DFT results

[r2SCAN+rVV10] hexagonal yttrium disilicide (10-11)/4H silicon carbide (11-20) junction: shortest distance across = 1.89 Å, interface dipole = -0.817 eV
[r2SCAN with HSE06 band edges] silicon(001)–zirconium nitride interface (remark: this method failed a lab check: a barrier's change between two nitrides or other such compounds on Si or Ge): electron barrier = 0.323 eV, hole barrier = 0.796 eV
[r2SCAN+rVV10] bct indium(101)/cubic barium oxide (100) junction (remark: this method failed a lab check: work of separation): work of separation = 0.660 J/m²
[r2SCAN+rVV10] orthorhombic yttrium monosilicide (010)/hexagonal Ru7B3(0001) junction: work of separation = 3.30 J/m², shortest distance across = 2.42 Å, contact potential = -2.23 eV
[HSE06 with spin–orbit coupling] interface of InP0.25As0.75 with Al0.75In0.25As, coherently strained to (001)-oriented InP: electron barrier from the first layer into the second = 0.864 eV, hole barrier from the first layer into the second = 0.318 eV, calculated first layer's gap = 0.570 eV, calculated second layer's gap = 1.75 eV
[r2SCAN+rVV10] trigonal magnesium bromide (0001)/cubic gallium arsenide (111)B junction: work of separation = 0.199 J/m², shortest distance across = 2.78 Å, interface dipole = -0.827 eV
[r2SCAN+rVV10 with HSE06 band edges] cubic potassium bromide (100)/cubic strontium selenide (100) interface: valence offset (film less substrate) = -1.96 eV, conduction offset (film less substrate) = 0.621 eV
[DFT-r2SCAN] TaSi2 on GaP(110): interface energy = 1.54 J/m²
[r2SCAN+rVV10] BL PdTeSe (remark: this method failed a lab check: work of separation): work of separation = 0.598 J/m²
[r2SCAN+rVV10 with HSE06 band edges] hafnium oxide (010) [Pbca]/trigonal silica(10-10) interface: valence offset (film less substrate) = 0.515 eV, conduction offset (film less substrate) = -1.34 eV
[r2SCAN+rVV10] B1 sodium iodide (110)/monoclinic copper germanium selenide (010) junction: work of separation = 0.277 J/m², shortest distance across = 2.73 Å, interface dipole = -0.505 eV
[DFT-r2SCAN] CuAl2SiBS7 (P31, #144): volume = 21.3 Å³ per atom